Computed values

| formula | case | theory | remark | result |
|---|---|---|---|---|
| B-doped rock-salt MgO (2 B replacing Mg, 1 Mg vacancy, 16 formula units) | lowest-energy configuration found, zero stress, space group Fmm2 | r2SCAN+rVV10 | not checked against measurements | mean Mg–X distance (X = bonded atom) 2.073 Å; shortest Mg bond length 1.962 Å; effective CN of Mg atoms 5.5; largest magnesium shift from the ideal position 0.30 Å; mean B–X distance (X = bonded atom) 1.396 Å; shortest B bond length 1.382 Å |
| (001) MgO/ZnO superlattice in the rock-salt structure | sublayers of 1 and 1 cation planes, respectively, stress-free P4/mmm structure | r2SCAN+rVV10 | not checked against measurements | mean Mg–X distance (X = bonded atom) 2.113 Å; shortest Mg bond length 2.111 Å; effective CN of Mg atoms 6; largest magnesium shift from the ideal position 0.00 Å; mean Zn–X distance (X = bonded atom) 2.113 Å; shortest Zn bond length 2.111 Å |